Calculated properties

Ga5N4As (Imm2, orthorhombic); r2SCAN; lattice constant a 3.331 Å; lattice constant b 16.87 Å; lattice constant c 4.682 Å; density 6.053 g/cm³; mean distance to the nearest neighbour 2.000 Å
Zn3Se2Te (P3m1); r2SCAN+SOC; mean electron mass 0.12 m_e
Tl2HgSiSe4 (I-42m, tetragonal), (100)-plane biaxial strain: +3%; r2SCAN; energy relative to the unstrained cell 8.651 meV/atom; mean in-plane stress, positive in tension 1.610 GPa
Cs2Li2ThO4 (C2/m); PBEsol; mean electron mass 0.61 m_e
YScCuAg (F-43m, cubic); HSE06 (remark: doubtful: it includes the strain energy of another functional's geometry); energy of formation -0.3 eV/atom
Y3GaSe2 (Immm, orthorhombic), (001)-plane biaxial strain: -1%; PBEsol; lowest optical phonon at the zone centre (negative if imaginary) 88.90 cm⁻¹
Zr2MgIn (I4/mmm, tetragonal); MACE-MPA-0 (machine-learned potential) (remark: without LO-TO splitting); top optical phonon 246 cm-1
SrCaAu2Zn (Imm2, orthorhombic), [001] axis strained uniaxially by -1%; r2SCAN; lattice constant a 4.254 Å; lattice constant b 6.396 Å; lattice constant c 8.965 Å; density 7.992 g/cm³; mean distance to the nearest neighbour 2.887 Å; shortest distance from Sr to its first shell of neighbours 3.142 Å
ordered Ga0.5Al0.5P0.5Sb0.5 (P3m1, trigonal); HSE06 (remark: doubtful: it includes the strain energy of another functional's geometry); energy of formation -0.4 eV/atom
In2Bi2Se5 (P-3m1), -4.5% biaxial strain in the (0001) plane, other dimensions held; SevenNet-0+D3(BJ) (machine-learned potential) (remark: without LO-TO splitting); top optical phonon 190 cm-1
Cs2ZnF5 (P4/mmm, tetragonal); PBEsol (remark: without LO-TO splitting); top optical phonon 455 cm-1
LiCuInAlTe4 (I-4, tetragonal); HSE12; bulk modulus 38 GPa
Mg2ZnN2 (C2/m, monoclinic); PBEsol; calculated smallest direct gap 0.599 eV
MoC (Cmcm), at 12 GPa; HSE12 (remark: without LO-TO splitting); top optical phonon 596 cm-1
ordered Ta0.5Nb0.5Pt (C2/m, monoclinic), (001)-plane biaxial strain: +0.8%; PET-MAD-S 1.6 (machine-learned potential); lowest optical phonon at the zone centre (negative if imaginary) 74.19 cm⁻¹
MgZnGeS4 (I-4, tetragonal), [110] axis strained uniaxially by -2.4%; PBEsol; static permittivity 9